At the r2SCAN+rVV10 level, HoScO3 (Pnma) shows a density of 7.14 g/cm³ and a ΔE vs. competing phases of 7 meV atom⁻¹. At the r²SCAN level, tetragonal Bi7CoGa16S32 (I4, #79) shows a density of 4.44 g/cm³ and a cohesive energy of 3.56 eV/atom. According to r2SCAN+rVV10, trigonal Pt3Rh2Se10 (P-3m1, #164) has a density of 8.64 g/cm³, a ΔE vs. competing phases of 27 meV atom⁻¹, a cohesive energy of 4.25 eV/atom and a total density of states (TDOS) at E_F of 0.30 per eV per atom. According to r²SCAN, HfZr9In2 (P4/mmm) has a density of 7.50 g/cm³, a ΔE vs. competing phases of 30 meV atom⁻¹, a cohesive energy of 5.37 eV/atom and a total density of states (TDOS) at E_F of 0.86 per eV per atom. At the r²SCAN level, orthorhombic ZnSnAsP (I212121, #24) shows a density of 5.04 g/cm³, a ΔE vs. competing phases of 5 meV atom⁻¹ and a cohesive energy of 3.00 eV/atom. At the r²SCAN level, trigonal Ba24Zr5RuO36 (P-3, #147) shows a density of 6.11 g/cm³, a ΔE vs. competing phases of 44 meV atom⁻¹ and a cohesive energy of 5.81 eV/atom. At the r²SCAN level, Dy2Ni2Tl (Cmmm) shows a density of 10.61 g/cm³, a ΔE vs. competing phases of -38 meV atom⁻¹ and a total density of states (TDOS) at E_F of 0.51 per eV per atom. According to r²SCAN, orthorhombic Pd14Ru2OTe16 (Amm2, #38) (non-spin-polarized) has a density of 8.86 g/cm³, a cohesive energy of 3.62 eV/atom and a total density of states (TDOS) at E_F of 0.531 per eV per atom. At the r2SCAN+rVV10 level, tetragonal BeSnSb2 (I-42d, #122) shows a density of 5.54 g/cm³, a ΔE vs. competing phases of -18 meV atom⁻¹ and a cohesive energy of 3.26 eV/atom. At the r2SCAN+U level, tetragonal Ba2VO4 (I4/mmm, #139) shows a density of 6.09 g/cm³ and a ΔE vs. competing phases of 21 meV atom⁻¹. At the r2SCAN+D4 level, trigonal Bi7Ge8SbTe20 (P3m1, #156) shows a density of 6.93 g/cm³ and a ΔE vs. competing phases of 42 meV atom⁻¹. According to r2SCAN+rVV10, SrZrGe2O7 (P21/c) has a density of 4.69 g/cm³, a ΔE vs. competing phases of 32 meV atom⁻¹ and a cohesive energy of 5.98 eV/atom. At the r²SCAN level, AgZn2InTe4 (I-42m) shows a density of 5.74 g/cm³, a ΔE vs. competing phases of 11 meV atom⁻¹ and a cohesive energy of 2.62 eV/atom. At the r²SCAN level, alpha-CdP2 shows a density of 4.14 g/cm³, a ΔE vs. competing phases of -45 meV atom⁻¹ and a cohesive energy of 2.82 eV/atom. When it is measured, the density is 4.19 g/cm³ (α, single crystal, directly measured density). According to r2SCAN+U, tetragonal RbBa2Cr2F11 (I4/mmm, #139) has a density of 4.17 g/cm³ and a ΔE vs. competing phases of 1 meV atom⁻¹. According to r2SCAN+rVV10, tetragonal ZnIn2SnP4 (I-4, #82) has a density of 4.67 g/cm³ and a cohesive energy of 3.38 eV/atom. At the r²SCAN level, Sr2CdZn3 (Cm) shows a density of 5.40 g/cm³, a ΔE vs. competing phases of 13 meV atom⁻¹, a cohesive energy of 1.78 eV/atom and a total density of states (TDOS) at E_F of 0.55 per eV per atom. According to r²SCAN, monoclinic CuIn2Se3Br (Cm, #8) has a density of 5.15 g/cm³, a ΔE vs. competing phases of 23 meV atom⁻¹ and a cohesive energy of 3.17 eV/atom. According to r²SCAN, orthorhombic TiV2B4 (Immm, #71) has a density of 5.22 g/cm³, a ΔE vs. competing phases of 22 meV atom⁻¹, a cohesive energy of 6.52 eV/atom and a total density of states (TDOS) at E_F of 0.17 per eV per atom. According to r²SCAN, tetragonal Fe3Ni2 (I4/mmm, #139) has a density of 8.35 g/cm³, a ΔE vs. competing phases of 16 meV atom⁻¹, a cohesive energy of 4.73 eV/atom and a total density of states (TDOS) at E_F of 0.68 per eV per atom. According to r2SCAN+rVV10, Hf3Te4 (C2/m) has a density of 9.44 g/cm³, a ΔE vs. competing phases of 20 meV atom⁻¹, a cohesive energy of 5.17 eV/atom and a total density of states (TDOS) at E_F of 0.42 per eV per atom. At the r²SCAN level, tetragonal TaNb7Si8O32 (I-42m, #121) shows a density of 5.09 g/cm³, a ΔE vs. competing phases of 112 meV atom⁻¹ and a cohesive energy of 6.58 eV/atom. According to r²SCAN, orthorhombic Zr3InS (Cmcm, #63) has a density of 6.61 g/cm³, a ΔE vs. competing phases of 8 meV atom⁻¹, a cohesive energy of 5.44 eV/atom and a total density of states (TDOS) at E_F of 0.58 per eV per atom. At the r2SCAN+rVV10 level, spinel ZnGa2O4 shows a density of 6.23 g/cm³, a ΔE vs. competing phases of -61 meV atom⁻¹ and a cohesive energy of 4.81 eV/atom. Measurements on it find a density of 6.17 g/cm³ (spinel, single crystal).